{"formula": "Fe2Co3Ni", "sg": "#8", "case": "(100) biaxial strain, ε = +2.25%", "xc": "RPBE", "calculated E_gap [eV]": 0.00}
{"formula": "Sn4SiGe3", "sg": "#8", "case": "(001) biaxial strain, ε = +3%", "xc": "PW91", "calculated E_gap [eV]": 0.00}
{"formula": "NbMo2Si6", "sg": "C222", "xc": "rev-vdW-DF2", "calculated E_gap [eV]": 0.00}
{"formula": "Al3BN4", "sg": "#156", "xc": "r2SCAN", "calculated E_gap [eV]": 4.90}